* bare Ru(0001) versus methylated amorphous SiO2 (a model of SiOCH), with 2.8 Si-CH3 and 1.4 OH per nm², initial uptake of tricarbonyl(2,3-dimethylbutadiene)ruthenium after the inhibitor butanal (100 Pa; a full layer wherever it stays), precursor at 10 Pa: transition-state theory on r2SCAN+rVV10 (no better than guessing on published processes) (remark: this method missed its lab check on sticking probabilities; first steps on ideal surfaces, not a film's selectivity; one patch of a glass that a learned potential made; the limits are for a further step that takes 1 s or no time; the slab may have a lower form; this approach missed its lab check on selectivity; uptake on Ru(0001) may be too high; uptake on SiOCH may be too low) minimum log10 ratio of the uptake rate on Ru(0001) to that on SiOCH at 250 °C -1.8, minimum log10 ratio of the uptake rate on Ru(0001) to that on SiOCH at 350 °C -2.2, log10(uptake rate on Ru(0001) / uptake rate on SiOCH) at 250 °C, upper limit -0.1, log10(uptake rate on Ru(0001) / uptake rate on SiOCH) at 350 °C, upper limit 0.5